Sr$_{2}$CdAsSb (Cmc2$_{1}$, No. 36) was studied in r2SCAN meta-GGA, where its m$_{h}$* (harmonic average over directions) equals 0.348 m_e.
Within rVV10, LaFClI (R3m) (remark: doubtful) is found to have a m$_{h}$* (harmonic average over directions) of 0.839 m_e.
NaInS$_{2}$ (sodium indium sulfide) (P3m1, No. 156) was studied in SOGGA (remark: doubtful), where its m$_{h}$* (harmonic average over directions) equals 0.686 m_e.
CaAlSbO (P6$_{3}$mc, No. 186) was studied in DFT (PBEsol), where its m$_{h}$* (harmonic average over directions) equals 0.290 m_e, its G$_{Hill}$ equals 33.00 GPa, its Young's modulus (Voigt–Reuss–Hill average) equals 82.90 GPa, its C$_{11}$ equals 111.9 GPa and its C$_{12}$ equals 42.13 GPa.
Within DFT (PBEsol), Pb$_{2}$CaSnTe$_{4}$ (lead calcium tin telluride) (P2/m, No. 10) (remark: doubtful) is found to have a m$_{h}$* (harmonic average over directions) of 0.075 m_e.
Within r2SCAN meta-GGA, Y$_{2}$Sc$_{2}$GaN$_{5}$ (yttrium scandium gallium nitride) (Immm, No. 71) is found to have a m$_{h}$* (harmonic average over directions) of 0.413 m_e.
Within HSE06 hybrid DFT, La$_{3}$BiO$_{3}$ (lanthanum bismuth oxide) (C2/m, No. 12) (remark: doubtful) is found to have a m$_{h}$* (harmonic average over directions) of 0.275 m_e.
Within r2SCAN meta-GGA, CaTl$_{2}$Cl$_{4}$ (calcium thallium chloride) (C2/m, No. 12) is found to have a m$_{h}$* (harmonic average over directions) of 1.148 m_e, a G$_{Hill}$ of 9.07 GPa, a Young's modulus (Voigt–Reuss–Hill average) of 22.30 GPa, a ν$_{VRH}$ of 0.230 and a longitudinal wave speed c$_{L}$ in a polycrystal of 2.355 km/s.
ordered AuInTe$_{0.5}$Se$_{1.5}$ (P1, No. 1) was studied in r2SCAN meta-GGA (remark: doubtful), where its m$_{h}$* (harmonic average over directions) equals 0.526 m_e.
Tl$_{4}$CuAg$_{3}$S$_{4}$ (thallium copper silver sulfide) (I-42m, No. 121) was studied in SCAN+rVV10, where its m$_{h}$* (harmonic average over directions) equals 0.716 m_e.
CsRb3AuBr3 (Amm2) was studied in r2SCAN meta-GGA (remark: doubtful), where its m$_{h}$* (harmonic average over directions) equals 6.511 m_e.
Within r2SCAN meta-GGA, KBC (P6$_{3}$/mmc, No. 194) is found to have a m$_{h}$* (harmonic average over directions) of 0.528 m_e.